{"compound": "SnLi2N2", "space_group": "P-3m1, trigonal", "system": "(10-11) surface, 5.1 Å thin film", "method": "PBE0@PBE", "calculated smallest direct gap [eV]": 2.745}
{"compound": "FeB-type TiB", "system": "(001) surface, 9.1 Å thin film", "method": "DFT-PBE", "specific surface energy [J m⁻²]": 3.1}
{"compound": "CSi7", "space_group": "P3m1, trigonal", "method": "WC", "cell volume per atom [Å³ per atom]": 18}
{"compound": "Fe6Mn", "space_group": "C2/m, monoclinic", "method": "DFT-PBEsol", "remark": "doubtful", "cell volume per atom [Å³ per atom]": 10}
{"compound": "MoTaS4", "space_group": "P-6m2, hexagonal", "system": "Mo-site Nb, on 1 of 4 sublattice sites", "method": "r2SCAN+rVV10", "substitution energy E_sub [eV]": -0.8}
{"compound": "NiCu3", "space_group": "Pm-3m, cubic", "method": "MEAM (force field)", "ΔH_mix from the Fm-3m end members Ni and Cu [meV/atom]": 30.37}
{"compound": "TiScCN", "space_group": "R3m, rhombohedral", "system": "(11-20) surface, 4.7 Å thin film", "method": "DFT-PBE", "average nearest-neighbor distance [Å]": 2.060, "film thickness (nucleus to nucleus) [Å]": 3.256, "shortest interatomic distance [Å]": 2.021}
{"compound": "CSi2", "space_group": "Imma, orthorhombic", "system": "(110) surface, 6.4 Å thin film", "method": "DFT-PBE", "remark": "doubtful: the gap is so narrow that the bands may be crossed or inverted", "calculated bandgap [eV]": 0.1}
{"compound": "ilmenite KSbO3", "system": "(11-20) surface, 8.2 Å thin film", "method": "DFT-PBE", "electron affinity [eV]": 4.0}
{"compound": "MoWGe2Si2", "space_group": "P4mm, tetragonal", "system": "neutral Mo monovacancy, 24-atom supercell, elemental reference states", "method": "LAK", "remark": "doubtful: it includes the strain energy of another functional's geometry", "defect formation energy [eV]": 3.6}
{"compound": "Al2GaInO6", "space_group": "R3, rhombohedral", "method": "DFT-PBEsol", "conduction-band effective mass [m0]": 0.31}
{"compound": "TiHfSe2Te2", "space_group": "Pm, monoclinic", "system": "two-dimensional (2D) nanosheet, N = 2 layers", "method": "r2SCAN+rVV10", "density of states N(E) averaged over approximately EF ± 0.2 eV [states/eV per atom]": 0.283}
{"compound": "HfTe2", "space_group": "P-3m1", "system": "sheet, 2 layers", "method": "DFT (LDA)", "E_vac − EF [eV]": 5.0}
{"compound": "HfZrO4", "space_group": "Cmmm", "system": "(100) surface, 13.7 Å film", "method": "HSE06@PBE", "calculated bandgap [eV]": 5.6}
{"compound": "YAlO3", "space_group": "R32", "system": "neutral H interstitial, 40-atom cell", "method": "DFT-r2SCAN", "calculated widest DOS gap near the Fermi level EF [eV]": 3.900, "calculated energy gap between occupied and unoccupied states [eV]": 0.821}
{"compound": "ZrTiO4", "space_group": "Pmc21", "system": "neutral Ti vacancy, 24-atom cell, from the pure elements", "method": "DFT-r2SCAN", "remark": "doubtful: it includes the strain energy of another functional's geometry", "defect formation energy [eV]": 16.3}